First-principles data

compound & space group & theory & result \\
\hline
hexagonal Al$_2$AuIrTi$_2$ & P$\bar{6}$m2, No. 187 & DFT (r2SCAN) & elastic stiffness C11 296 GPa; elastic stiffness C12 152 GPa; elastic stiffness C13 94.8 GPa; elastic stiffness C33 209 GPa; elastic stiffness C44 39.4 GPa \\
Ti$_4$WCo$_3$ & #123 & DFT (r2SCAN) & optical dielectric constant (real part, 633 nm) 7.3; absorptive part ε$_2$ of the complex permittivity for 633 nm light 21 \\
RbNbSBr$_4$ & #5 & r2SCAN+rVV10 shifted to the HSE06 gap & refractive index extrapolated to infinite wavelength 2.18; high-frequency dielectric constant ε$_∞$ 4.75; index of refraction at 589 nm 2.35; long-wavelength birefringence 0.130; double refraction for 589 nm light 0.144; threshold energy for direct absorption of 1 per micrometer 2.78 eV \\
Ti$_2$NiPtSn$_2$ & #6 & DFT (r2SCAN) & effective mass of electrons 1.20 m_e \\
Zr$_4$GaC$_2$Sb & #187 & DFT (r2SCAN) & computed VBM–CBM gap 0.0 eV \\
SrPt(PO$_4$)$_2$ & #15 & DFT (r2SCAN) & electron effective mass along the b axis 1.0 m_e; electron mass 20° off the ab-plane normal 6.8 m_e; electron effective mass along [10$\bar{1}$] 40 m_e \\
La2Os2Ge2C & C2/m & DFT (r2SCAN) & magnitude of the Ge quadrupole coupling constant 46.5 MHz; highest ν$_{NQR}$(Ge) 7.65 MHz; electric field gradient (EFG) V$_{zz}$ at carbon nuclei -3.94 ×10²¹ V/m²; quadrupole asymmetry parameter for carbon 0.21 \\
Sc$_2$Au$_6$In & #12 & DFT (r2SCAN) & Sc 3d projected DOS at the Fermi level (states/eV per Sc atom) 0.58; Au 5d projected DOS at the Fermi level (states/eV per Au atom) 0.048; In 5s projected DOS at the Fermi level (states/eV per In atom) 0.068; In 5p projected DOS at the Fermi level (states/eV per In atom) 0.36 \\
Ag$_2$HgSSnTe$_3$ & Cm & r2SCAN+rVV10 & energy spacing of the two uppermost valence bands 0.00 eV \\
Cu$_4$In & #87 & DFT (r2SCAN) & atomic volume 13 A^3/atom \\
ordered Hf$_{0.5}$Zr$_{0.5}$Au$_3$ & #25 & DFT (r2SCAN) & hafnium 5d occupation number per atom 3.1; band center ε_5d − E$_F$ of occupied Hf states -3.28 eV; zirconium 4d occupation number per atom 3.1; band center ε_4d − E$_F$ of occupied Zr states -3.04 eV; gold 5d occupation number per atom 9.6; band center ε_5d − E$_F$ of occupied Au states -5.10 eV \\
SrPdCuZn & R3m & DFT (r2SCAN) & average Bader charge of Sr 1.37 e; average Bader charge of Pd -1.01 e; average Bader charge of Cu -0.39 e; average Bader charge of Zn 0.03 e \\
Y$_2$NiGe & #11 & DFT (r2SCAN) & unscreened Drude plasma energy 2.07 eV; smallest eigenvalue of the unscreened plasma frequency tensor 1.00 eV; lowest plasmon frequency 14.45 eV; absorptance averaged over the solar spectrum in the opaque limit 48 %; light transmittance τ$_v$ of a 10 nm layer 28 %; hyperbolic spectral bandwidth Δ(ħω) 0.00 eV \\
ordered ScMg$_{0.2}$Zn$_{0.8}$ & #123 & DFT (r2SCAN) & scandium 3d occupation number per atom 2.1; band center ε_3d − E$_F$ of occupied Sc states -1.46 eV; zinc 3d occupation number per atom 9.9; band center ε_3d − E$_F$ of occupied Zn states -7.25 eV \\
C$_{12}$H$_{16}$N$_2$NiO$_8$ & #2 & r2SCAN+rVV10 & carbon 2p occupation number per atom 2.5; centre of gravity of the occupied C 2p states with respect to the top of the valence band -5.50 eV; oxygen 2p occupation number per atom 4.9; centre of gravity of the occupied O 2p states with respect to the top of the valence band -4.26 eV \\
Pd$_3$Bi$_4$ & #12 & DFT (r2SCAN) & bandgap calculated with spin–orbit coupling (SOC) 0.00 eV \\
SrPd$_6$As$_2$ & #123 & DFT (r2SCAN) & optical dielectric constant (real part, 633 nm) -5.0; absorptive part ε$_2$ of the complex permittivity for 633 nm light 16 \\
Ba$_3$Pd$_{20}$O$_{40}$ & #8 & DFT (r2SCAN) & Ba 5d projected DOS at the Fermi level (states/eV per Ba atom) 0.063; Pd 4d projected DOS at the Fermi level (states/eV per Pd atom) 0.43; O 2p projected DOS at the Fermi level (states/eV per O atom) 0.19 \\
Cs$_3$Co$_2$Br$_8$ & #166 & r2SCAN+U+rVV10 & d$_{NN}$(Co–Br) 2.37 Å; d$_{NN}$(Cs–Br) 3.52 Å \\
Rb$_2$CrCl$_5$ & #123 & r2SCAN+U+rVV10 & energy above the convex hull 36 meV per atom; mass density 2.85 g/cm^3 \\
Na$_3$Sc$_3$ZrS$_8$ & #166 & DFT (r2SCAN) & magnitude of the Sc quadrupole coupling constant 0.734 MHz; highest ν$_{NQR}$(Sc) 0.152 MHz; electric field gradient (EFG) V$_{zz}$ at zirconium nuclei 0.81 ×10²¹ V/m²; quadrupole asymmetry parameter for zirconium 0.00; magnitude of the Zr quadrupole coupling constant 3.47 MHz; highest ν$_{NQR}$(Zr) 1.04 MHz \\
La$_4$NiSn$_8$ & #25 & DFT (r2SCAN) & Fermi-level DOS including spin-orbit effects 0.38 per eV per atom \\
Ag$_2$CdSiTeS$_3$ & #8 & r2SCAN with spin–orbit coupling & spin-splitting energy ΔE (VB) 12 meV; energy separation of the spin-split conduction bands 4 meV; spin-splitting parameter α of the conduction band 0.29 eV Å \\
Ti$_4$Cr$_9$ & #166 & DFT (r2SCAN) & net magnetization 0.0 Bohr magnetons per atom \\